Simulation summary

crystal	symmetry	system	theory	vacuum work function [eV]
iridium oxide (100) surface	P4₂/mnm	slab thickness = 6.7 Å	PBEsol	6.21
TaMo (100) surface	Cmmm	slab thickness = 6.4 Å	PBEsol	4.01